DFT results

Ni2Sc4In3Mg (Amm2) / HSE12s / near-Fermi-level density of states (DOS, window half-width ≈ 0.4 eV) 0.523 states/eV per atom / Mg2Sc2Ni–In2Sc2Ni mixing energy (I4/mmm endmembers as reference) -48.21 meV atom⁻¹
Sn2TiWS8 (C2/m) / AM05 / near-Fermi-level density of states (DOS, window half-width ≈ 0.4 eV) 0.429 states/eV per atom
Pd2SO (Fmmm) / r2SCAN meta-GGA / near-Fermi-level density of states (DOS, window half-width ≈ 0.4 eV) 0.245 states/eV per atom / G_Hill 24.69 GPa / modulus of elasticity (Hill average) 69.76 GPa / maximum phonon frequency at Γ (simulation cell) 483.8 cm-1 / PdO–PdS mixing energy (P42/mmc endmembers as reference) 81.04 meV atom⁻¹ / isotropic Poisson ratio (VRH) 0.413
Ga6Sc2HfLa3 (Cmmm) / DFT (PBEsol) (remark: doubtful: it relaxed to a cell whose proportions differ from the given one's by over 8%) / near-Fermi-level density of states (DOS, window half-width ≈ 0.4 eV) 0.644 states/eV per atom / maximum phonon frequency at Γ (simulation cell) 232.0 cm-1 / LaScGa2–LaHfGa2 mixing energy (P4/mmm endmembers as reference) -2.471 meV atom⁻¹
Sn2Pb5Si (R3m) / SCAN+rVV10 / near-Fermi-level density of states (DOS, window half-width ≈ 0.4 eV) 0.224 states/eV per atom
Ag2Au4YLa5 (I4mm) / OFR2 / near-Fermi-level density of states (DOS, window half-width ≈ 0.4 eV) 0.919 states/eV per atom
Ti6CN5 (P-31m) / DFT-LDA / near-Fermi-level density of states (DOS, window half-width ≈ 0.4 eV) 0.346 states/eV per atom
La5YAl2C2 (I4/mmm) / DFT (PBEsol) / near-Fermi-level density of states (DOS, window half-width ≈ 0.4 eV) 0.764 states/eV per atom / G_Hill 39.26 GPa / modulus of elasticity (Hill average) 97.43 GPa / isotropic Poisson ratio (VRH) 0.241 / longitudinal sound velocity vl (polycrystalline) 4.600 km/s / polycrystalline shear wave velocity 2.688 km/s
AuAgPt2Zr8 (I4/mmm), -2.4% biaxial strain parallel to (100), zero out-of-plane strain / DFT-LDA / near-Fermi-level density of states (DOS, window half-width ≈ 0.4 eV) 0.642 states/eV per atom
L10 MnIr (P4/mmm), +5.4% shear, axes [110] and [001] / rSCAN / near-Fermi-level density of states (DOS, window half-width ≈ 0.4 eV) 1.108 states/eV per atom / maximum atom-resolved spin moment 3.416 μB
Zr2ScN3 (C2/m) / r²SCAN+SOC / near-Fermi-level density of states (DOS, window half-width ≈ 0.4 eV) 0.271 states/eV per atom
V3Ta2TiN6 (P3m1) / OFR2 / near-Fermi-level density of states (DOS, window half-width ≈ 0.4 eV) 0.333 states/eV per atom
Al3InBa (F222) / HSE06 hybrid DFT (remark: doubtful) / near-Fermi-level density of states (DOS, window half-width ≈ 0.4 eV) 0.231 states/eV per atom
Li4Hf2ZnIn5 (I4/mmm) / optB86b-vdW / near-Fermi-level density of states (DOS, window half-width ≈ 0.4 eV) 0.384 states/eV per atom
Hf3TeSe (Cmcm) / optB88-vdW / near-Fermi-level density of states (DOS, window half-width ≈ 0.4 eV) 0.469 states/eV per atom
Cd2TlMn3Ti6 (Cmmm) / DFT (PBEsol) / near-Fermi-level density of states (DOS, window half-width ≈ 0.4 eV) 0.732 states/eV per atom / G_Hill 54.63 GPa / modulus of elasticity (Hill average) 144.6 GPa / isotropic Poisson ratio (VRH) 0.323 / longitudinal sound velocity vl (polycrystalline) 5.163 km/s / polycrystalline shear wave velocity 2.640 km/s